Calculated properties

Crystal & Symmetry & System & Functional & Remark & Result \\
\hline
Zn$_{2}$TiSi & P4/mmm, tetragonal & +1% biaxial strain in the (001) plane & DFT (LDA) & without LO-TO splitting & highest zone-center phonon frequency 335 cm⁻¹ \\
Zn$_{2}$PdMo & P4/mmm, tetragonal & on the lattice of NbPdZn2 & DFT-r2SCAN & - & resistivity times mean free path, ρλ (in the basal plane) 8.751 10⁻¹⁶ Ω m²; resistivity times mean free path, ρλ (along c) 15.56 10⁻¹⁶ Ω m² \\
SnPtScLi & F$\bar{4}$3m, cubic & +3% biaxial strain in the (001) plane & DFT-PBEsol & - & volume 17.2 Å³ per atom \\
Ca$_{2}$SrBaAs$_{2}$O & I4mm, tetragonal & - & DFT-HSE06 & - & computed smallest direct gap 1.425 eV \\